DFT results

At the HSE06-D3(BJ)//r2SCAN+rVV10 level, the etch reaction LaCl3(s) + C2H6(g) → LaCl2(C2H5)(g) + HCl(g) of solid LaCl3 (P63/m) (remark: only r2SCAN+rVV10 has a lab check's verdict) shows an overall reaction energy, normalized per atom removed of 6.22 eV.
According to RPBE at r2SCAN's lattice, the (F_C–N_C) defect complex in 4H-carborundum (4H polytype, charge -1, C1 symmetry) has a d_min(F–Si) at the defect of 1.659 angstrom and an average N–Si bond length over 2 bonds to the defect N of 1.755 angstrom.
At the B3LYP-D4/C-PCM with 12 explicit outer waters level, aqueous [Ce(C10H13N2O8)(H2O)2] (dodecahedral, doublet, ligand bound by 2 amine N and 4 carboxyl O, protonated at carboxyl O; ligand, in any protonation state: ethylenediaminetetraacetate) shows an average Ce–O(carboxyl) bond length of 2.452 angstrom, an average distance from cerium to the coordinated amino nitrogen of 2.786 angstrom, a mean Ce–O(water) bond distance of 2.602 angstrom, a number of solute–outer water hydrogen bonds with the solute as donor of 5 and a number of H-bonds accepted from outer-shell waters of 8.
At the RPBE level, Co replacing Si at a (101) twin boundary in NiSi (MnP-type) (0.99 solute atoms per nm²) (remark: not checked against measurements; a lower structure may exist) shows an energy of segregation from the same kind of site in bulk NiSi to the most stable site (negative if bound) of -0.30 eV.
At the transition-state theory with Eckart tunneling on PW6B95-D3(BJ)//ωB97X-D3(BJ) level, the insertion Sn(CH3)4(g) + SiHCl(g) → Sn(SiHClCH3)(CH3)3(g) (remark: the same calculation in ωB97M-V missed its lab check on rates; may be far slower at low pressure) shows a base-10 logarithm of the limiting high-pressure rate constant k∞ in cm³ molecule⁻¹ s⁻¹ at 100 °C of -15.6, a base-10 logarithm of the limiting high-pressure rate constant k∞ in cm³ molecule⁻¹ s⁻¹ at 200 °C of -15.3, a base-10 logarithm of the limiting high-pressure rate constant k∞ in cm³ molecule⁻¹ s⁻¹ at 300 °C of -15.1 and a base-10 logarithm of the limiting high-pressure rate constant k∞ in cm³ molecule⁻¹ s⁻¹ at 400 °C of -14.9.
According to BEEF-vdW on rev-vdW-DF2 geometries, an ordered monolayer of the carboxylic acid C5H10O2 (R-COOH → RCOO* + H*, R = butyl, H* on a surface anion) on β-Ga2O3, clean (010) surface (remark: this kind of calculation missed its lab check) has an optimal packing density among 1.46, 2.91 and 4.37 (lowest energy per molecule) of 1.46 molecules/nm².
At the r2SCAN level, a Ga atom (bonded to 4 O; 3.24 Å from the defect) at an O vacancy (charge 0; the missing O was bonded to 1 Ga and 2 Zn; nearest metals Ga at 1.5 Å, Zn at 1.6 Å, Zn at 2.5 Å, Ga at 3.2 Å and Ga at 3.5 Å) in a-Ga-Zn-O (cation ratio Ga:Zn = 5:1) (remark: not checked against measurements; a learned potential made the glass; with the core hole its sign may differ) shows a Ga 1s BE shift (initial state only) vs. mean Ga BE of the defect-free film of 0.03 eV and an initial-state Ga 1s core-level shift (CLS) from the same atom's binding energy in the pristine structure of -0.01 eV.
According to r2SCAN+rVV10 on r2SCAN geometries, cleavage on the (100) plane of Pb (Fm-3m) (cut between atomic planes 2.50 Å apart) (remark: not checked against measurements) has a work of cleavage into two relaxed (1×1) surfaces of 1.03 J/m², a sum of the unrelaxed surface energies of the two cleavage faces (γ1 + γ2) of 1.126 J/m² and a maximum traction under rigid separation (estimated at the r2SCAN peak-traction opening) of 5.27 GPa.
At the rev-vdW-DF2 level, the band of the Si-N stretch of NH2 bonded to Si (mixed with the motion of the slab's own bonds; one mode per cell) at the reacting site after the step N-HfCl3* + N2H4 → N-HfCl2(NHNH2)* + HCl (earlier: HfCl4 binds at N-H and loses Cl as HCl) on β-Si3N4(0001) with 6.0 NH2 and 6.0 NH per nm² (1.5 nm² cell) (remark: such values missed their lab check in r2SCAN+rVV10; the product may have lower forms) shows an ω_harm of 869 cm⁻¹.
At the r2SCAN level, an O atom (bonded to 1 In and 3 Zn; 3.69 Å from the defect) at two interstitial H from a split H2 (charge 0; as one H on metal and a hydroxyl; the metals nearest to either H are Zn at 1.6 Å, Zn at 2.4 Å, Zn at 2.5 Å, In at 2.6 Å and In at 2.7 Å) in a-In-Zn-O (cation ratio In:Zn = 1:5) (remark: not checked against measurements; a learned potential made the glass; includes a lasting rearrangement of the glass; with the core hole its sign may differ) shows an O 1s BE shift (initial state only) vs. mean O BE of the defect-free film of -0.11 eV and an initial-state O 1s core-level shift (CLS) from the same atom's binding energy in the pristine structure of 0.15 eV.
At the HSE06-D3(BJ)//r2SCAN+rVV10 level, the reaction AlCH3(g) → AlCH3* (adsorption of a growth species) on InN(0001):H (H on three top atoms in four, 1.30 nm² cell) (remark: not checked against measurements) shows an adsorption energy E_ads (negative if bound) of -3.16 eV.
At the harmonic transition-state theory on optB88-vdW//rev-vdW-DF2 level, the reaction RuF5* → RuF4* + F* on Al-terminated RuAl(100) precovered with 4.7 C2H5 per nm² (1.07 nm² cell) (remark: the same calculation in rev-vdW-DF2 missed its lab check on clean surfaces' barriers; the layer rearranges into a higher form than its reference, and a lower one may exist; may be too fast, as any rise to the separated fragments isn't counted) shows a log10 of the probability of reaction per impinging gas molecule at 300 °C, provided the layer does not block it of 0.0.